* trigonal MnCaKBr₆ (P3̄1c): r2SCAN+U+rVV10 m(Mn) 4.17 Bohr magnetons, m(Br) -0.05 Bohr magnetons
* monoclinic Pt₃Ni₈W (Pm): r2SCAN enthalpy of formation -0.04 eV per atom
* monoclinic VBeCsTe₃ (P2₁/m): r2SCAN+rVV10 shifted to the HSE06 gap n(0) 3.11, high-frequency dielectric constant 9.70, real part of the complex refractive index at 589 nm 2.98, long-wavelength birefringence 0.703, optical anisotropy Δn (589 nm) 0.130, lowest photon energy with direct absorption coefficient α_dir ≥ 1 μm⁻¹ 0.68 eV
* trigonal Pu₂AgK₃O₉ (P3̄m1): r2SCAN+U mean atoms-in-molecules (AIM) charge on K 0.87 e, mean atoms-in-molecules (AIM) charge on Ag 0.93 e, mean atoms-in-molecules (AIM) charge on Pu 2.70 e, mean atoms-in-molecules (AIM) charge on O -0.99 e